Calculated properties

Within HSE, Cr on Ti's site in anatase TiO2 [I41/amd] (charge -1, spin 3/2, about D2d symmetry, nucleus: Cr with 6 O at 1.97 to 1.98 Å, part of the defect and with the most spin) is found to have an integrated spin magnetization in the atom's Voronoi volume of 2.799 electrons, a l = 0 projected spin population in the atom's PAW sphere of 0.020 electrons, a spin-up minus spin-down p occupation in the atom's PAW sphere of 0.027 electrons and an integrated d spin density inside the atomic PAW sphere of 2.775 electrons.
Within r²SCAN ΔSCF on HSE06 geometries, a Si atom (bonded to 1 O at 1.62 Å, 1 N at 1.84 Å and 2 Si at 2.41 to 2.44 Å; bonded to the added N; 0.8 Å into the Si from the interface) at a Si dangling bond (backed by three Si) with N in place of the Si (charge 0; 1.2 Å into the Si from the interface) in a stack of HfO2 on Si(001) (remark: atoms' shifts narrowly missed their lab check; one small model of the interface; the frozen core made Si's shifts 12% too large in test molecules) is found to have a Si 2p XPS chemical shift from the mean binding energy inside the defect-free silicon of 1.25 eV.
the reactant complex of the gas-phase ligand exchange PtH(CH3)2Cp + AlH3 → PtH2(CH3)Cp + AlH2(CH3) (singlet) was studied in PW6B95-D3(BJ)//ωB97X-D3(BJ) (remark: not checked against measurements), where its H − H(separated reactants) at 298 K equals -58.3 kJ mol⁻¹.
An ordered monolayer of the phosphonic acid C8H19O3P (R-PO(OH)2 → RPO3* + H2, R = octyl) on clean Rh(111) was studied in BEEF-vdW on rev-vdW-DF2 geometries (remark: this kind of calculation missed its lab check), where its grafting density giving the lowest per-molecule energy (of 3.22, 4.02 and 4.6) equals 3.22 molecules/nm².
An In atom (neighbours O at 2.09, 2.17, 2.17, 2.17 and 2.39 Å; H at 1.92 Å; nearest metal Zn at 2.86 Å; 1.92 Å from the defect) at interstitial H (charge -1; as H on metal; nearest metals In at 1.9 Å, In at 2.0 Å, Zn at 2.8 Å, In at 2.9 Å and Zn at 3.1 Å) in amorphous indium-zinc oxide (1:2 In:Zn) was studied in r²SCAN (remark: such values missed their lab check, which had only other elements; a learned potential made the glass; usually not the lowest form at this charge; the sign means little, as η is near 1), where its C_Q(¹¹⁵In) equals -179 MHz and its EFG tensor asymmetry equals 0.92.
An aluminum–phosphorus defect pair (Al_Ge–P_Ge) in alpha-quartz GeO₂ [P3₁21, #152] (charge +1, spin 1/2, about C1 symmetry, nucleus: Ge with 4 O at 1.73 to 1.75 Å, 3.99 Å from the atom with the most spin) was studied in HSE (remark: HSE06, which gave the structure, may spread the hole too far; the isotropic part lacks core polarization), where its ⁷³Ge Fermi contact hyperfine interaction equals 3.40 MHz and its anisotropic ⁷³Ge hyperfine coupling constant b (A∥ = a + 2b) equals -0.11 MHz.
Within PBEsol ΔSCF on r²SCAN+rVV10 geometries, an N atom (bonded to 2 H and C) of intact adsorbed aniline on bare Si(111), with adatoms and rest atoms (2×2) (coverage 0.65 per nm²) (remark: the real surface's full reconstruction is left out) is found to have an EB(N 1s) (adsorbate-free surface E_vac = 0, calibrated to one experimental line) of 404.20 eV.
Within r²SCAN, an aluminum–hydrogen defect pair (Al_Si–Hᵢ) in zinc-blende CSi (3C polytype, charge 0, Cs symmetry, local vibrational mode: the highest of 3, mainly a stretch of C-H) (remark: rough, as the stretch pulls hard on its neighbours) is found to have an ω_harm of 2840 cm^-1, a harmonic wavenumber with deuterium substituted for the hydrogen atom of the defect of 2085 cm^-1 and an ω_harm (one ¹²C → ¹³C, 1.10 Å from defect H) of 2832 cm^-1.
Within r²SCAN on r²SCAN+rVV10 geometries, a C atom (in a molecule with no bond to the surface; bonded to 2 H, N and C; one of 4 alike) of intact adsorbed Zr(NEtMe)4 on low-cristobalite SiO₂ (101) facet terminated by single silanols at 4.9/nm² (coverage 0.61 per nm²) (remark: at best metastable, as a reacted form is lower) is found to have a Bader charge on C in the ground state of 0.41 e, a Bader charge on C in the core-hole state, including the charge of the hole of -0.73 e, a number of electrons gained by the adsorbate on core-hole formation from Bader analysis, which overestimates the charge transfer of 0.05 and a full span of initial-state C 1s XPS shifts within the set of like atoms (highest − lowest) of 0.52 eV.
Within r²SCAN ΔSCF on r²SCAN+rVV10 geometries, a C atom (bonded to 2 H and 2 F) of intact adsorbed CH2F2 on Ru(0001) with a quarter monolayer of atomic oxygen adsorbed at hcp hollows in a (2×2) arrangement (coverage 0.99 per nm²) (remark: its lab check passed, but had no case like this) is found to have a C 1s core-level binding energy (CLBE, Fermi-level reference, aligned to one measured peak) of 289.28 eV.
An In atom (neighbours O at 2.03, 2.13, 2.22, 2.26, 2.41 and 2.41 Å; nearest metal Ga at 3.00 Å) in amorphous mixed oxide of indium, gallium and zinc in the atomic proportions 1:4:1 (defect-free, quenched sample 4) was studied in LAK ΔSCF on r²SCAN geometries (remark: not checked against measurements; a learned potential made the glass), where its ΔEB(In 3d) with respect to the pristine-film In average equals 0.42 eV.
Within rev-vdW-DF2 with HSE06 band edges, interstitial carbon in stibnite S₃Sb₂ [Pnma, #62] (with the pure elements as reservoirs) (remark: a lower state may be missing; not checked against measurements) is found to have an energy of defect formation with the Fermi level at the gap centre of 2.84 eV and a stable charge state q at midgap EF of 2 e.
An O atom (of a hydroxyl; neighbours In at 2.10 Å (which has 5 O), In at 2.17 Å (5 O), In at 2.27 Å (6 O); H at 0.997 Å; 1.0 Å from the defect) at interstitial H (charge +1; as a hydroxyl; nearest metals In at 2.4 Å, In at 2.5 Å, Ga at 2.6 Å, In at 2.8 Å and In at 3.0 Å) in amorphous In-Ga-Zn oxide (In:Ga:Zn = 2:1:1) (1 eV broadening, energy scale calibrated to ZnO's measured peak) was studied in r²SCAN with half a core hole (remark: such values missed their lab check; a learned potential made the glass), where its O K-edge absorption onset at a cross section of 0.25 Mb equals 533.65 eV, its centroid energy of the O K-edge absorption spectrum between 528 and 548 eV equals 540.14 eV, its E_peak (O K-edge XAS, peak 1 of 2) equals 535.5 eV and its absorption peak position E_peak at the O K edge (peak 2 of 2) equals 540.1 eV.
Within RPBE, an intact Si–O bond near the interface between HfSiO₄ and Si(001) (0.1 Å into the Si from interface 1, the upper (001) face of Si against HfSiO4, total charge 0, reaction: Si-O + H2 → Si-H + H-O) (remark: one path at one site in one model; not checked against measurements) is found to have an activation barrier in the forward direction of 2.13 eV, an Ea,rev of 1.03 eV and an EFS − EIS of 1.10 eV.
Within r²SCAN on r²SCAN+rVV10 geometries, a surface Zr atom (bonded to 6 O, and to C of the adsorbate; 1.8 Å below the adsorbate-free surface's top heavy atom) beside intact adsorbed AlEt3 on hydroxylated monoclinic ZrO2(-111), with 4.5 bridging OH per nm² (coverage 0.75 per nm²) (remark: a bond of the surface opens; less sure, as electrons probably drifted into a level that the hole pulls down) is found to have a Bader charge on Zr in the core-hole state, including the charge of the hole of 2.63 e.
An In atom (bonded to 5 O; 3.34 Å from the defect) at interstitial H (charge -1; as H on metal; nearest metals Zn at 1.6 Å, Zn at 1.7 Å, In at 2.9 Å, In at 3.3 Å and Zn at 3.6 Å) in amorphous indium-zinc oxide (2:1 In:Zn) was studied in HSE06 on r²SCAN geometries (remark: such values missed their lab check, which had only other elements; a learned potential made the glass; usually not the lowest form at this charge; includes a lasting rearrangement of the glass), where its C_Q(¹¹⁵In) equals -301 MHz.
Within r²SCAN+rVV10, a vacuum-separated Hf₀.₅Zr₀.₅O₂ (100) slab containing 6 cation planes and constructed from the nonpolar orthorhombic structure (space group Pbcn) (indexed on a 4.9 × 5.7 × 5.2 Å cell, Hf and Zr in alternate planes, with 1 × (O replaced by 2 F) on each face per 30 Å² cell) (remark: not checked against measurements) is found to have a layer-averaged cation Bader charge (cation layer 1 from the surface, mean of top and bottom) of 2.67 e, a layer-averaged cation Bader charge (cation layer 2 from the surface, mean of top and bottom) of 2.68 e and a layer-averaged cation Bader charge (cation layer 3 from the surface, mean of top and bottom) of 2.68 e.
Within r²SCAN, a-In-Ga-Zn-O (In:Ga:Zn = 1:3:6) containing an Cl_i defect (charge -1, as a chloride ion, with Cl bonded to In at 2.55 Å, Zn at 2.58 Å, Zn at 2.64 Å) (remark: a learned potential made the glass) is found to have a highest defect-mode frequency in the harmonic, fixed-host approximation of 245 cm^-1 and a net charge on that Cl (Bader partitioning) of -0.68 e.
The etch step *Al + *OH + HCl(g) → *Al-Cl + H2O(g) (HCl turning OH into H2O; once the site has reacted with 1 HCl) on bare (1-102) surface of α-Al₂O₃ (1.22 nm² cell) was studied in HSE06-D3(BJ)//r²SCAN+rVV10 (remark: not checked against measurements; includes a rearrangement after desorption), where its energy required to desorb the volatile reaction product equals 1.26 eV.
An O atom (bonded to 3 Ga at 1.85 to 1.97 Å) (the lower in coupling of 2 such) in amorphous gallium-zinc oxide (2:1 Ga:Zn) (defect-free, quenched sample 3) was studied in LAK on r²SCAN geometries (remark: such values missed their lab check; a learned potential made the glass), where its ¹⁷O quadrupolar coupling constant C_Q equals 4.14 MHz.
A Ti atom (bonded to 5 N at 2.02 to 2.21 Å; 2.2 Å from the defect's centre; in the electrode's outer plane) at an O vacancy (2.2 Å into the amorphous Al2O3 from the electrode's outer plane) in a stack of TiN(001)/a-Al₂O₃/TiN(001) stack was studied in r²SCAN (remark: one small model of the interface; the stack has a lower, rebuilt form), where its Bader charge on Ti in the ground state equals 1.79 e.
Within r²SCAN+rVV10//rev-vdW-DF2, the loss of one H atom from adsorbed CH₃NCH to the Al/Ru-terminated RuAl(110) surface, leaving CH₃NC* and H* (remark: the same calculation in rev-vdW-DF2 missed its lab check; the slab's lower magnetic state isn't used) is found to have an ETS − EIS, with the adsorbed reactant as initial state of 0.68 eV.
Mo adatom at a close-packed Ag(100) step was studied in GGA-PBEsol (remark: the same calculation in r2SCAN+rVV10 missed its lab check on barriers; the adatom is metastable, as it's lower once it enters or rearranges the surface), where its upper-terrace diffusion barrier (hopping) equals 0.603 eV, its hop barrier for an adatom attached at the step's foot, moving along the step equals 0.391 eV, its energy barrier for an adatom at the upper step edge to hop down to the lower terrace equals 0.900 eV, its Ehrlich–Schwoebel barrier for hopping (step-descent saddle energy minus terrace saddle energy) equals 0.345 eV, its Eex for descent of the step (from the upper edge) equals 0.398 eV and its Schwoebel barrier for exchange at the step edge (descent saddle less terrace saddle) equals -0.157 eV.
Within rev-vdW-DF2, the reaction Al(CH3CH(CH2)CH3)(dmap)* → Al(dmap)* + CH3CH(CH2)CH3* on Al/Cu-terminated θ-CuAl2(101) (dmap: 1-dimethylamino-2-propoxide) is found to have an Al-C bond length in the transition state (breaking bond) of 2.62 Å, a magnitude of the imaginary vibrational wavenumber at the saddle point, slab kept rigid of 67 cm^-1, a net Bader charge of the adsorbate at the transition state of -0.04 e and a ZPE difference between transition state and initial state of -0.04 eV.
Within r²SCAN, an O atom (bonded to 2 In and 1 Zn; 3.32 Å from the defect) at an O vacancy with one H 2.5 Å away (charge -1; as H on metal; the missing O was bonded to 4 In; the metals nearest to the vacant site are In at 1.9 Å, In at 2.0 Å, In at 2.5 Å, In at 2.7 Å and Ga at 3.6 Å) in low-density amorphous InGaZnO₄ (5.53 g/cm³) (remark: not checked against measurements; a learned potential made the glass; metals trap two of the electrons, and in HSE06 such forms are almost never as stable as charge +1; includes a lasting rearrangement of the glass; without the cell's charged background, about 0.2 eV higher per unit of positive charge; with the core hole its sign may differ) is found to have an O 1s binding energy shift without final-state effects, relative to the O average in the defect-free film of -0.46 eV and an initial-state ΔBE(O 1s) vs. the same atom without the defect of -0.21 eV.
an α-In2Se3-type monolayer of AlInSe2Te (Se-Al-Te-In-Se from the bottom) (the polar form is the one with its fourfold metal below, in a form with sixfold metals and the middle anion off-centre, on the polar form's lattice) was studied in r²SCAN (remark: not checked against measurements), where its energy relative to the polar phase equals 35.15 meV per 5-atom cell.
Within HSE, boron on the nitrogen site in h-BN (at the measured lattice, charge -1, spin 1/2, about C3v symmetry, nucleus: B with 2 N at 1.46 Å and 1 B at 1.57 Å, 1.57 Å from the atom with the most spin, mean of 3 alike) is found to have a nuclear quadrupole coupling constant of ¹¹B of 4.42 MHz, an asymmetry parameter of the electric-field-gradient (EFG) tensor of 0.63, an integrated spin magnetization in the atom's Voronoi volume of 0.097 electrons, a l = 0 projected spin population in the atom's PAW sphere of -0.001 electrons and a spin-up minus spin-down p occupation in the atom's PAW sphere of 0.035 electrons.
the homogeneous gas-phase protolytic reaction between WBr₄F and HF producing WBr₃F₂ and HBr was studied in ωB97X-D3(BJ), where its r_W–F (new bond in product 1) equals 1.82 Å, its W–F Mayer bond order in the first product (new bond) equals 1.10, its Hirshfeld charge q(W) in the first product equals 0.62 e, its H-Br distance (new bond, second product) equals 1.42 Å and its Mayer bond order between the newly bonded H and Br atoms in the second product equals 0.99.
Within PBEsol (partly with r²SCAN force constants) + T-matrix and Boltzmann transport, nickel incorporated on the aluminum sublattice in 2H-AlN (charge -2, 1 unpaired electron, no free-carrier scattering, 1e20 defects/cm³) (remark: the same calculation in r2SCAN missed its lab check on dopants that give free carriers; the defect's scattering is probably a little low; leaves out scattering by the defect's spin or reorientation; sensitive to a small gap between the defect's levels) is found to have a κ_lat perpendicular to c at 300 K of 115 W m-1 K-1 and a c-axis lattice thermal conductivity κL at 300 K of 112 W m-1 K-1.
Within r²SCAN with HSE06 band edges + a polaron self-interaction correction, calcium incorporated on the aluminum sublattice in AlGa₃P₄ [P-43m, #215] (an ordered alloy) (remark: not converged with the cell's size; may be too deep; this method missed its lab check) is found to have an E(0/-) - E_VBM of 0.42 eV and an E_CBM - E(0/-) of 1.86 eV.
In-substituted wurtzite GaN (8.33% cation-site substitution) ((0001) film at +2% biaxial strain, one quasi-random Ga44In4N48 cell, uniform polarization reversal through the layered hexagonal structure) was studied in GGA-PBEsol (remark: the same calculation in r2SCAN+rVV10 missed its lab check; real films switch at far lower fields), where its intrinsic Ec from the steepest slope of the path (forward) equals 36.0 MV/cm and its ideal coercive field from the steepest point of the switching energy profile, backward equals 36.0 MV/cm.
A Si atom (bonded to 1 P at 2.29 Å and 3 Si at 2.32 to 2.34 Å; bonded to the added P; 2.3 Å into the Si from the interface) at a Si dangling bond (backed by three Si, a model of the Pb1 centre) with P in place of the Si (charge 0; 0.9 Å into the Si from the interface) in a stack of (001)Si/Si₄O₅N₂ structure was studied in PBEsol ΔSCF on HSE06 geometries (remark: atoms' shifts narrowly missed their lab check; one small model of the interface; the frozen core made Si's shifts 12% too large in test molecules), where its Si 2p core-level shift (CLS) referenced to the same atom in the defect-free cell equals 0.37 eV, its initial-state Si 2p binding energy shift relative to the same atom in the defect-free structure equals 0.40 eV and its screening part of the defect-induced Si 2p core-level shift (same atom, with vs. without the defect) equals -0.03 eV.